DFT results

crystal; symmetry; functional; result
PdPt2B2; Cc; r2SCAN; resistivity × MFP, worst axis 21.7 ×10⁻¹⁶ Ω m²
InSb2Se; R3m; r2SCAN+rVV10; "average atomic basin volume of indium from Bader analysis 21.8 Å3; average atomic basin volume of antimony from Bader analysis 30.7 Å3; average atomic basin volume of selenium from Bader analysis 31.1 Å3"
La3MgCo; C2/m; r2SCAN; "plasma frequency 2.15 eV; v_F,rms 2.28 ×10⁵ m/s; ρ_0λ product 26.3 ×10⁻¹⁶ Ω m²; minimum plasma frequency 2.06 eV; maximum plasma frequency 2.26 eV; ρλ product along the best axis 23.9 ×10⁻¹⁶ Ω m²"
VPdB; Cmcm; r2SCAN; "average atomic basin volume of vanadium from Bader analysis 8.6 Å3; average atomic basin volume of palladium from Bader analysis 16.5 Å3; average atomic basin volume of boron from Bader analysis 8.1 Å3"
Ni2H; P-3m1; r2SCAN; cell volume per atom 8 Å³ per atom
CaMn2Cm2Ti2O12; P1; r2SCAN+U; "electron effective mass along c 0.42 m₀; electron effective mass along a direction 9° from [110] 4.5 m₀; electron effective mass along a direction 9° from [1−10] 9.7 m₀"
CaSb2F8; C2/m; r2SCAN+rVV10 shifted to the HSE06 gap; "energy at which direct absorption first reaches 1 per micrometre 6.15 eV; computed blueshift of the absorption onset from the bandgap 0.33 eV; energy at which direct absorption first reaches 10 per micrometre 6.36 eV; α at 589 nm (direct transitions only) 0.00 per μm; theoretical maximum power conversion efficiency of a 0.5 μm thick solar cell from direct absorption 0.0 %"
Hf3AsN; Cmcm; r2SCAN; "real permittivity ε′ at 633 nm -0.97; ε″(633 nm) 20"